DFT results

| Formula | Space group | System | Functional | Hole mass (harmonic mean over directions) [m_e] |
|---|---|---|---|---|
| C₃₈H₂₂ | P2₁/c, #14 | at a pressure of 0.5 GPa | r²SCAN | 2.853 |